Calculated properties

When a neutral Sn antisite on the Cu site (site 2 of 6) in NiCu11Sn4 (Pmm2, No. 25) (relative to the pure elements, supercell of 32 atoms) is calculated with DFT-PBEsol (remark: doubtful), the defect formation energy is 1.21 eV. When a neutral vacancy on the Zn sublattice in FeZn2Al6 (P-62m, No. 189) (relative to the pure elements, supercell of 27 atoms) is calculated with DFT-r2SCAN, the defect formation energy is 1.11 eV. We ran DFT-HSE06 on a neutral vacancy on the S sublattice in HfAg3S4 (P-43m, No. 215) (relative to the pure elements, supercell of 32 atoms) (remark: doubtful: it includes the strain energy of another functional's geometry) and found that its defect formation energy is 0.71 eV. We ran PET-OMat-S (machine-learned potential) on a neutral vacancy on the Hf sublattice in Hf2CrSi2 (P4/mbm, No. 127) (relative to the pure elements, supercell of 30 atoms) and found that its defect formation energy is 3.41 eV. We ran DFT-PBEsol on a neutral vacancy on the Fe sublattice (site 2 of 4) in Fe11Co5 (P4/mmm, No. 123) (iron-rich, 32 atoms/cell) and found that its defect formation energy is 2.03 eV. When a neutral vacancy on the Nb sublattice (next to 8 Nb) in Ta7Nb9 (Pm-3m, No. 221) (niobium-rich, 32 atoms/cell) is calculated with r2SCAN+SOC (remark: doubtful: it includes the strain energy of another functional's geometry), the defect formation energy is 2.51 eV. We ran r2SCAN+rVV10 on a neutral vanadium interstitial in RbMnVBr6 (P312, No. 149) (relative to the pure elements, supercell of 27 atoms) (remark: doubtful: it includes the strain energy of another functional's geometry) and found that its defect formation energy is -2.56 eV. We ran MACE-MPA-0 (machine-learned potential) on neutral interstitial H in La3MnGaS7 (P63, No. 173) (relative to the pure elements, supercell of 24 atoms) (remark: not the ground state) and found that its defect formation energy is 0.74 eV. We ran rev-vdW-DF2 on a neutral O interstitial in MgInAlO4 (Cm) (28-atom cell, from the pure elements) (remark: doubtful: it includes the strain energy of another functional's geometry) and found that its defect formation energy is 1.32 eV. We ran MACE-MPA-0 (machine-learned potential) on a neutral vacancy on the Zn sublattice (site 3 of 3) in Cu6Zn6In (C2/m, No. 12) (relative to the pure elements, supercell of 26 atoms) and found that its defect formation energy is 0.78 eV. We ran DFT (LDA) on a neutral As interstitial in CsMg2Cd2As3 (Pmmm) (32-atom cell, from the pure elements) (remark: doubtful: it includes the strain energy of another functional's geometry) and found that its defect formation energy is 1.56 eV. When a neutral Ge antisite on the Al site in Ca2Zn4AlGe3 (P-4m2, No. 115) (relative to the pure elements, supercell of 40 atoms) is calculated with DFT-PBEsol, the defect formation energy is 0.04 eV. When a neutral C-on-N antisite in Ta2CN (P-6m2) (32-atom cell, from the pure elements) is calculated with vdW-DF-C09 (remark: doubtful: it includes the strain energy of another functional's geometry), the defect formation energy is 2.61 eV. When a neutral vacancy on the Ga sublattice in Ca5MgGa2 (Fmmm, No. 69) (relative to the pure elements, supercell of 32 atoms) is calculated with DFT-PBEsol, the defect formation energy is 1.28 eV. When a neutral vacancy on the Fe sublattice (site 1 of 6) in MnFe9CoPt (P4mm, No. 99) (relative to the pure elements, supercell of 24 atoms) is calculated with DFT-PBEsol, the defect formation energy is 1.73 eV. When a neutral Ti antisite on the Co site (next to 5 Co, 1 Ni and 7 Ti) in Ti5Co6Ni (C2/m, No. 12) (relative to the pure elements, supercell of 24 atoms) is calculated with DFT-PBEsol, the defect formation energy is 1.30 eV. When a neutral S vacancy (next to 1 Be and 3 Zn) in Be2Zn3S3Se2 (R3m) (40-atom cell, from the pure elements) is calculated with PET-OMat-S (machine-learned potential), the defect formation energy is 3.75 eV. We ran DFT-r2SCAN on a neutral Sr vacancy (site 1 of 2) in Sr3GeSe4 (Pmn21) (32-atom cell, from the pure elements) and found that its defect formation energy is 4.99 eV. We ran DFT-PBEsol on a neutral vacancy on the Cs sublattice in Cs2SnZn2Te4 (P-1, No. 2) (relative to the pure elements, supercell of 27 atoms) and found that its defect formation energy is 2.25 eV. When a neutral Sb interstitial in Sc5Sb4Se (Immm) (30-atom cell, from the pure elements) is calculated with OFR2 (remark: doubtful: it includes the strain energy of another functional's geometry), the defect formation energy is 2.80 eV. When a neutral Mo vacancy (site 4 of 5) in WMo5C3 (Cm) (36-atom cell, from the pure elements) is calculated with DFT-HSE06 (remark: doubtful: it includes the strain energy of another functional's geometry), the defect formation energy is 2.65 eV. When a neutral Ge-on-Sn antisite (site 3 of 6) in Sn6Ge7Si3 (Pm) (32-atom cell, from the pure elements) is calculated with DFT-HSE06 (remark: doubtful: it includes the strain energy of another functional's geometry), the defect formation energy is -0.33 eV. When a neutral vacancy on the N sublattice (next to 3 Mg, 1 Ti and 2 Zr) in Mg2ZrTiN4 (P2/m, No. 10) (relative to the pure elements, supercell of 48 atoms) is calculated with DFT-HSE06 (remark: doubtful: it includes the strain energy of another functional's geometry), the defect formation energy is 3.34 eV. When a neutral vacancy on the Te sublattice (next to 4 Cd) in Cd3Hg2Se2Te3 (Cm, No. 8) (relative to the pure elements, supercell of 30 atoms) is calculated with DFT-r2SCAN, the defect formation energy is 2.77 eV.